Computed values

| crystal | symmetry | case | theory | remark | result |
|---|---|---|---|---|---|
| aqueous complexation reaction Au(H₂O)₂⁺ + C₆H₄N₃⁻ = Au(C₆H₄N₃)(H₂O)⁰ + H₂O | - | ligand, in any protonation state: benzotriazole | ωB97M-V/SMD//B3LYP-D4 with 12 explicit outer waters plus a DLPNO-CCSD(T) correction found without them | the same calculation in ωB97M-V/SMD missed its lab check; the method's mean absolute error on like measurements is 2.3 log units | common logarithm of the equilibrium binding constant at 25 °C 15.5 |
| anatase TiO₂ (001), hydroxylated with 4.7 terminal OH per nm², at a HCl coverage of 4.7 per nm² | - | simulation cell with a 1.28 nm² cross-section parallel to the surface | r2SCAN+rVV10 | - | mean Bader charge before modification of surface Ti bonded to 1 Cl of the added atoms 2.31 e; mean net atomic charge (Bader) after modification, surface Ti with 1 added Cl neighbors 2.34 e; avg. Ti-O back bond length, surface before modification, intact bonds, surface Ti with 1 added Cl 1.911 Å; post-modification average Ti–O back-bond distance (unbroken bonds) at surface Ti sites with 1 added Cl 1.948 Å |
| alpha-GeTe | R3m, no. 160 | substitutional tin on the germanium site (Sn(Ge)), Δμ_i = 0 for all elements, relative to the elemental phases | r2SCAN+rVV10 with HSE06 band edges | not checked against measurements | E_form (E_F at midgap) -0.33 eV; favored charge state for the Fermi level at the gap center 0.00 e |
| OOH adsorbed on Ir(111) | - | - | optB88-vdW//rev-vdW-DF2 | the same calculation in rev-vdW-DF2 missed its lab check; some starts fell apart, so it may be short-lived | formation energy relative to H₂O(g) and H₂(g) 3.14 eV |
| gaseous Hf(NH2)2 | - | name: diamidohafnium | r2SCAN-D4//ωB97X-D3(BJ) | not checked against measurements; the spin-orbit correction may lower a closed shell slightly too much | vertical ionisation energy (VIE) 6.26 eV; IP_ad 5.88 eV |
| entrance-channel complex of the gas-phase AlCl₃ + AlH(CH₃)₂ → AlHCl₂ + Al(CH₃)₂Cl exchange reaction | - | multiplicity = 1 | ωB97X-D3(BJ) | - | entropy with respect to the infinitely separated reactants (298 K, 1 bar) -178.5 J/(mol K); Al-Al bond length for the extra bond linking the two reactants 2.76 Å; Mayer bond order of the additional Al–Al bond between the two reactants 0.15; d(Al–C) of the additional bond between the reactants 2.05 Å; Mayer bond order of the additional Al–C bond between the two reactants 0.72; Hirshfeld charge of the first reactant fragment -0.09 e |
| CH3CHCH2 adsorbed on Si-terminated PtSi(011) (axes b < a < c) | - | - | RPBE//rev-vdW-DF2 | the same calculation in rev-vdW-DF2 missed its lab check | adsorption energy E_ads (negative = bound) -1.10 eV; formation energy relative to CH₄(g) and H₂(g) 1.94 eV |
| fcc Al(111) capped with a thin melt-quenched Al₂O₃ layer | - | layer loading 50 atoms per square nanometre, mean of 2 model structures, 111 Å² cell in plane | PBEsol + Boltzmann transport | the same calculation in r2SCAN missed its lab check; a learned potential made the layer | surface diffuseness 1 − p (0 = fully specular) 0.808; thickness-normalised excess resistivity Δρ·d for one surface of a thick film 7.22 μΩ cm nm |
| SiF₃-N(SiH₃)₂ cluster model of silicon nitride at the third transition state of Si–N cleavage by H₃PO₄(aq) | - | 3 further explicit waters, etchant at 1 mol/L, associative path; at this point: Si-N breaks | B3LYP-D4/C-PCM | - | interatomic distance r(Si-N) for the bond to the departing group 2.581 Å; magnitude of the imaginary wavenumber 91 cm⁻¹ |
| P substituting for Al at the coincidence interface of Al₃Sc(111) with N-terminated TiN(111) | - | preferred site, area per solute 0.87 nm², surface cell ratio 1:4, relative rotation 0°, residual TiN strain -3.4% / -3.4% | r²SCAN | an idealized interface, with no sites tried inside the TiN | closest P-Sc separation at the solute atom 2.66 Å; closest P-Al separation at the solute atom 2.93 Å; Bader charge of the phosphorus solute -1.72 e; volume of the Voronoi polyhedron around the P solute 17.1 Å3 |
| ruthenium replacing aluminum at an asymmetric Σ27 (1 4̄ 1)/(1̄1 4̄ 5) grain boundary with 35.4° misorientation in CsCl-structured RuAl | - | 3.53 antisite defects per nm², lowest-energy structure found | PBEsol | not checked against measurements | mean E_seg per antisite atom (vs. substitutional site in bulk RuAl, negative = bound) -0.83 eV |
| the reaction CHNH2* → CHNH* + H* on Si-terminated IrSi(011) (axes b < a < c) | - | - | harmonic transition-state theory on RPBE//rev-vdW-DF2 | - | log10 of the forward rate constant in s⁻¹ at 200 °C 5.4; log10 of the forward rate constant in s⁻¹ at 300 °C 6.7; log10 of the forward rate constant in s⁻¹ at 400 °C 7.7; base-10 logarithm of the per-site reverse rate constant in s⁻¹ at 300 °C and unit coverages 2.2 |